Computed values

## In6SSe2Te6, sheet, on the lattice of Sb6SSe2Te6
r²SCAN results
remark: doubtful
work function: 5.57 eV

## NbSnS4, two-dimensional crystal
GGA-PBE results
work function: 5.64 eV